Computed values

According to GGA-PBE, Al3V2TaSi3 (space group C2, no. 5) has an atomic volume of 14.5 A^3/atom.
According to r²SCAN, Ni2RbAsP (space group P4/nmm, no. 129) has an atomic volume of 20.5 A^3/atom.
According to r²SCAN+U, Ba2CrOsO6 (space group P-3m1) has an atomic volume of 14.4 A^3/atom.
According to r²SCAN+U+rVV10, KMnPO4·H2O (space group Pmn21) has a calculated density of 3.05 g/cm³ and a formation energy with respect to competing phases of -14 meV per atom.
At the r²SCAN+U level, Li2VO5P (space group C2/c, no. 15) shows a maximum local magnetic moment of 1.52 Bohr magnetons, a spontaneous magnetization of 0.00 T and an energy advantage of parallel spin alignment over the best alternative arrangement of -1 meV per magnetic atom.
At the r²SCAN level, ordered Zr2.5Ti0.5O (space group P2_1, no. 4) shows an atomic volume of 17.2 A^3/atom.
According to GGA-PBE, YB (space group R-3m, no. 166) has a calculated density of 4.83 g/cm³, an E_coh of 5.62 eV per atom and an electronic density of states at the Fermi level N(EF) of 0.87 per eV per atom.
At the HSE level, SnAg2BaS4 (space group I222, no. 23) shows a calculated Eg of 1.44 eV. When SnAg2BaS4 (I222) is measured, the band gap is 1.88 eV (orthorhombic, single crystal).
At the r²SCAN level, Li2Ta2Se3S (space group P3m1) shows a rigidity modulus of 55.4 GPa and a Young's modulus (Y) of 135 GPa.
According to HSE06+D3, Cr4K3F12 (space group R-3, no. 148) has a maximum local magnetic moment of 3.14 Bohr magnetons, a spontaneous magnetization of 0.00 T and an energy advantage of parallel spin alignment over the best alternative arrangement of -1 meV per magnetic atom.
According to r²SCAN+U, MoFeSr2O6 (space group I4/m, no. 87) has a ΔEf of -2.55 eV per atom.
At the r²SCAN+D4 level, alpha-ZrNI (space group Pmmn, no. 59) shows a calculated density of 5.22 g/cm³. In experiments on it, the density is 5.31 g/cm³ (FeOCl type, X-ray density, X-ray powder diffraction).
According to r²SCAN+U, KNiFeF6 (space group R-3m) has a net magnetization of 0.00 μB/atom.
At the r²SCAN level, MnBaSi (space group P4mm, no. 99) shows a maximum local magnetic moment of 3.85 Bohr magnetons, a spontaneous magnetization of 0.00 T, a magnitude of the spin polarization at the Fermi level of 0.0 % and an energy advantage of parallel spin alignment over the best alternative arrangement of -147 meV per magnetic atom.
According to GGA-PBE, MoLiF4 (space group P-1, no. 2) has a calculated density of 4.09 g/cm³, a formation energy with respect to competing phases of 27 meV per atom and an E_coh of 4.59 eV per atom.
At the r²SCAN level, ZrCuF6 (space group I4/mmm, no. 139) shows a maximum local magnetic moment of 0.82 Bohr magnetons, a spontaneous magnetization of 0.09 T and an energy advantage of parallel spin alignment over the best alternative arrangement of 0.0 meV per magnetic atom.
According to r²SCAN, ordered Cs0.5Rb0.5SrF3 (space group R32, no. 155) has a net magnetization of 0.00 μB/atom.
At the r²SCAN level, FeP2O7 (space group P2_1, no. 4) shows an atomic volume of 12.3 A^3/atom.
According to r²SCAN+rVV10, MnAlSb2O6 (space group P-1) has a rigidity modulus of 28 GPa and a Young's modulus (Y) of 70 GPa.
At the r²SCAN level, GaCuTh (space group P6_3mc, no. 186) shows an atomic volume of 20.9 A^3/atom.
At the r²SCAN level, Ca2V3O5 (space group P42/m) shows a current spin polarization along the optimal direction of 0.0 %, a largest altermagnetic splitting between spin-up and spin-down bands of 0.00 eV, an average altermagnetic spin splitting of 0.000 eV and an energy of the lowest non-altermagnetic order relative to the lowest altermagnetic order of -0.5 meV per magnetic atom.
According to GGA-PBE, Tl2Ca2O5 (space group Cmcm) has a ΔEf of -1.66 eV per atom.
According to r²SCAN+rVV10, RhTlCs2F6 (space group Fm-3m, no. 225) has a ΔEf of -2.45 eV per atom.
According to vdW-DF-cx, Bi2AsS2 (space group C2/m, no. 12) has a calculated Eg of 0.15 eV.